First-principles data

r2SCAN gives Ca2Pd7 in R-3m a shortest Pd–Pd bond length of 2.65 angstrom and a nearest-neighbour Ca–Pd distance of 3.03 angstrom.

r2SCAN+U predicts that Fe8LaO24Sr7 in Pm-3m has a nearest-neighbour Fe–O distance of 1.92 angstrom, a nearest-neighbour La–O distance of 2.68 angstrom and a nearest-neighbour Sr–O distance of 2.72 angstrom.

r2SCAN predicts that CsF5Tl2Zn in I4/mcm has a nearest-neighbour Zn–F distance of 1.90 angstrom, a nearest-neighbour Tl–F distance of 2.67 angstrom and a nearest-neighbour Cs–F distance of 3.11 angstrom.

r2SCAN predicts that SmPdTl in P-62m has a nearest-neighbour Pd–Tl distance of 2.84 angstrom and a nearest-neighbour Sm–Pd distance of 3.07 angstrom.

r2SCAN gives PtSc3Zn2 in P-3m1 a nearest-neighbour Sc–Zn distance of 2.83 angstrom and a nearest-neighbour Sc–Pt distance of 2.85 angstrom.

r2SCAN gives Ca3InPt8 in R3m a shortest Pt–Pt bond length of 2.68 angstrom, a nearest-neighbour Ca–Pt distance of 3.10 angstrom and a nearest-neighbour Pt–In distance of 3.14 angstrom.

r2SCAN+rVV10 gives AsBa4I2Rh in P2/m a nearest-neighbour Ba–Rh distance of 3.06 angstrom, a nearest-neighbour Ba–As distance of 3.20 angstrom and a nearest-neighbour Ba–I distance of 3.63 angstrom.

r2SCAN+U gives burnsite (CdCl9Cu7KO8Se2) a nearest-neighbour O–Se distance of 1.70 angstrom, a nearest-neighbour Cu–O distance of 1.90 angstrom, a nearest-neighbour Cu–Cl distance of 2.43 angstrom, a nearest-neighbour Cd–Cl distance of 2.63 angstrom and a nearest-neighbour K–Cl distance of 3.16 angstrom.

r2SCAN gives Zr2Fe3Ru in P63/mmc a shortest Fe–Fe bond length of 2.47 angstrom, a nearest-neighbour Fe–Ru distance of 2.57 angstrom and a nearest-neighbour Zr–Ru distance of 2.95 angstrom.

r2SCAN+rVV10 predicts that CuSeSrTe2Y in Cmcm has a nearest-neighbour Cu–Se distance of 2.53 angstrom, a nearest-neighbour Cu–Te distance of 2.62 angstrom, a nearest-neighbour Y–Se distance of 2.86 angstrom and a nearest-neighbour Sr–Se distance of 3.14 angstrom.

r2SCAN gives GeMn3Ni12 in P4/mmm a nearest-neighbour Ni–Ge distance of 2.49 angstrom, a shortest Ni–Ni bond length of 2.49 angstrom and a nearest-neighbour Mn–Ni distance of 2.50 angstrom.

r2SCAN+rVV10 predicts that Cs2NaCu2Cl6 in C2/m has a nearest-neighbour Cu–Cl distance of 2.18 angstrom, a nearest-neighbour Na–Cl distance of 2.71 angstrom and a nearest-neighbour Cs–Cl distance of 3.50 angstrom.

r2SCAN+rVV10 predicts that HKSe in R3m has a nearest-neighbour H–Se distance of 1.47 angstrom and a nearest-neighbour K–Se distance of 3.37 angstrom.

r2SCAN gives Ag4AuBi in Pmma a nearest-neighbour Ag–Au distance of 2.77 angstrom, a nearest-neighbour Au–Bi distance of 2.85 angstrom and a shortest Ag–Ag bond length of 2.91 angstrom.

r2SCAN gives Hf2TaZn6 in P6/mmm a shortest Zn–Zn bond length of 2.43 angstrom, a nearest-neighbour Ta–Zn distance of 2.87 angstrom and a nearest-neighbour Hf–Zn distance of 2.90 angstrom.

r2SCAN+U gives Br6KNpSr in P-31c a nearest-neighbour Np–Br distance of 2.92 angstrom, a nearest-neighbour Sr–Br distance of 3.05 angstrom and a nearest-neighbour K–Br distance of 3.32 angstrom.